Simulation summary

[r2SCAN+rVV10] RbHgAuS2 [P2/c, monoclinic]: avg. Bader vol. (Rb) = 28.2 Å^3, avg. Bader vol. (Hg) = 22.6 Å^3, avg. Bader vol. (Au) = 27.8 Å^3, avg. Bader vol. (S) = 28.9 Å^3
[DFT (r2SCAN)] La3Re2O9 [P-1, triclinic]: avg. Bader vol. (La) = 17.9 Å^3, avg. Bader vol. (Re) = 11.6 Å^3, avg. Bader vol. (O) = 13.1 Å^3
[r2SCAN+U] K2BaPuBr8 [P2/m, monoclinic]: avg. Bader vol. (K) = 23.0 Å^3, avg. Bader vol. (Ba) = 29.8 Å^3, avg. Bader vol. (Pu) = 19.4 Å^3, avg. Bader vol. (Br) = 44.0 Å^3
[DFT (r2SCAN)] KLiSi2O5 [P2_1, monoclinic]: avg. Bader vol. (K) = 20.7 Å^3, avg. Bader vol. (Li) = 3.0 Å^3, avg. Bader vol. (Si) = 2.8 Å^3, avg. Bader vol. (O) = 17.7 Å^3
[DFT (r2SCAN)] URu2Zn [P4/mmm, tetragonal]: avg. Bader vol. (U) = 17.2 Å^3, avg. Bader vol. (Ru) = 16.8 Å^3, avg. Bader vol. (Zn) = 12.1 Å^3
[DFT (r2SCAN)] BaMgPt [Pnma, orthorhombic]: avg. Bader vol. (Ba) = 27.8 Å^3, avg. Bader vol. (Mg) = 9.8 Å^3, avg. Bader vol. (Pt) = 42.9 Å^3
[DFT (r2SCAN)] Sr2Ag3Zn [Fmmm, orthorhombic]: avg. Bader vol. (Sr) = 20.8 Å^3, avg. Bader vol. (Ag) = 30.6 Å^3, avg. Bader vol. (Zn) = 24.8 Å^3
[DFT (r2SCAN)] La3NiAl [P4_2/mnm, tetragonal]: avg. Bader vol. (La) = 28.7 Å^3, avg. Bader vol. (Ni) = 20.0 Å^3, avg. Bader vol. (Al) = 29.8 Å^3